DFT results

## clean W(110), MoCl5 adsorbed on a full inhibitor layer of tris(dimethylamino)(methyl)silane (bound by SiMe(NMe2)3 → SiC5H15N2* + C2H6N*; 1.3 per nm²), less one molecule per cell,, 1.48 nm² surface unit cell
transition-state theory on optB88-vdW//r2SCAN+rVV10 results
remark: not checked against measurements; with estimated vibrations
kB T² d ln k_des/dT for molecular desorption at 400 °C: 6.25 eV
log10 of the molecular desorption rate constant in s⁻¹ at 250 °C: -41.6
log10 of the molecular desorption rate constant in s⁻¹ at 400 °C: -28.1
log10 of the molecular desorption rate constant in s⁻¹ at 550 °C: -19.6

## two-atom system of uncharged Sr and Pb in free space, lowest state found, a positive value means Pb is the positive end of the dipole
scalar-relativistic r2SCAN results
permanent dipole moment (PDM) at R = 1.4 Å: -8.07 D
permanent dipole moment (PDM) at R = 1.5 Å: -8.18 D
permanent dipole moment (PDM) at R = 1.6 Å: -8.21 D
permanent dipole moment (PDM) at R = 1.8 Å: -8.31 D
permanent dipole moment (PDM) at R = 2 Å: -8.60 D
permanent dipole moment (PDM) at R = 2.2 Å: -3.96 D

## Al1 Ir1 (No. 221), free-standing 0.48 nm diameter [100] nanowire, 4 atoms per unit cell, composition Al2Ir2
PBEsol on rescaled r2SCAN geometries results
max. site magnetic moment: 0.42 μB
minimum local magnetic moment (negative if antiparallel to the largest): -0.01 μB
summed site magnetic moments Σm_i per 4-atom cell: 0.82 μB

## gaseous NbF2⁺, triplet, cation of: niobium difluoride
ωB97X-D3(BJ) results
harmonic wavenumber of normal mode 1 of 3 in order of increasing frequency: 126 cm⁻¹
harmonic wavenumber of normal mode 2 of 3 in order of increasing frequency: 759 cm⁻¹
harmonic wavenumber of normal mode 3 of 3 in order of increasing frequency: 770 cm⁻¹

## beta-Si3N4 (P63/m), Pt on Si's site, net spin 0 μB at charge -2 and 1 μB at charge -3
DD-r2SCAN results
remark: the spin is unsure; such barriers missed their lab check, and real ones can be far lower
classical e⁻ capture barrier (CCD curve crossing, q_initial = -2): 1.95 eV
electron capture barrier from Marcus theory (initial charge state -2): 0.49 eV
Marcus hole-capture barrier, q = -3: 1.88 eV

## SiF3⁻ formation from (SiF3)2O by gas-phase DEA with loss of neutral SiF3O, parent molecule: hexafluorodisiloxane
ωB97M-V//ωB97X-D3(BJ) results
remark: not checked against measurements
thermodynamic threshold energy at 0 K: 3.89 eV

## gas-phase dissociative electron attachment e⁻ + Sn(OH)(OiPr) → Sn(OH)⁻ + OiPr
ωB97M-V//ωB97X-D3(BJ) results
remark: not checked against measurements
thermodynamic threshold energy at 0 K: 2.77 eV

## CH3C(C)C(C)CH3* dissociation to CH3C(C)C(C)CH2* + H* at the (0001) surface of ruthenium
r2SCAN+rVV10//rev-vdW-DF2 results
remark: the same calculation in rev-vdW-DF2 missed its lab check
energy barrier for the surface reaction from the adsorbed initial state: 0.73 eV

## hydrogen interstitial (H_i) in amorphous In-Zn oxide with In:Zn = 1:3, structure 6, 153 atoms per cell
r2SCAN + transition-state theory results
remark: a learned potential made the glass; the activation energy is too high, to judge by measurements
Ea(D) of the defect (q = +1, 100–400 °C): 1.56 eV
log D0 (base 10, D0 in cm²/s) from the Arrhenius relation D = D0 exp(-Ea/kT), q = +1, 100 to 400 °C: -1.2

## two-atom system of uncharged Xe and W in free space, lowest electronic state found, relative to the separated-atom limit
scalar-relativistic ωB97M-V results
remark: not checked against measurements
E_int at R = 0.4 Å: 8534.0 eV
E_int at R = 0.45 Å: 5909.2 eV
E_int at R = 0.5 Å: 4232.1 eV
E_int at R = 0.6 Å: 2331.5 eV
E_int at R = 0.7 Å: 1342.8 eV
E_int at R = 0.8 Å: 799.8 eV

## Co1 Si1 (No. 198), free-standing 0.22 nm thick (100) film, 4 layers of atoms, each face ending in cobalt and silicon, cut 0.87 Å above the Co/Si layer beneath
RPBE on rescaled r2SCAN geometries results
remark: the relaxation wasn't fully converged; functionals differ widely on its moments
density of states at the Fermi level: 0.677 states/(eV atom)

## a-InGaZnO (In:Ga:Zn = 10:1:1), In atom (bonded to 5 O and 1 H; to 5 O without the defect; 2.10 Å from the defect) at an O vacancy holding two H (charge 0; as two H on metals; the missing O was bonded to 3 In and 1 Zn; nearest metals In at 2.1 Å, In at 2.2 Å, Zn at 2.3 Å, In at 3.1 Å and In at 3.2 Å)
DFT (r2SCAN) results
remark: not checked against measurements; a learned potential made the glass; with the core hole its sign may differ
In 1s binding energy shift in the initial-state approximation, relative to the In mean in the pristine film: -0.08 eV
ΔEB(In 1s, initial state) with respect to the same site in the defect-free cell: -0.01 eV